An Al atom (bonded to 6 O at 1.76 to 2.17 Å; bonded to the added O; 3.6 Å into the amorphous Al2O3 from the electrode's outer plane) at interstitial O (1.4 Å outside the electrode's outer plane) in a stack of a-Al2O3 between two W(110) contacts (6.2 extra O/nm²) was studied in PBEsol ΔSCF on r2SCAN geometries (remark: atoms' shifts narrowly missed their lab check; one small model of the interface; the stack has a lower, rebuilt form; the frozen core made Al's shifts 12% off in test molecules), where its core-level Al 2p binding-energy shift (relative to the same atom without the defect) equals -0.12 eV, its initial-state part of the Al 2p shift (relative to the same atom without the defect) equals -0.10 eV and its final-state (screening) part of the Al 2p shift (relative to the same atom without the defect) equals -0.02 eV. A complex of Be substituting for Al and a H interstitial (Be_Al–H_i) in w-AlN (minimum-energy configuration at every charge state) was studied in HSE06 (remark: not checked against measurements), where its lowest principal value of the elastic dipole (positive if it expands the crystal) (charge 0) equals -3.5 eV, its middle principal value of the elastic dipole (positive if it expands the crystal) (charge 0) equals -3.5 eV and its highest principal value of the elastic dipole (positive if it expands the crystal) (charge 0) equals 5.7 eV.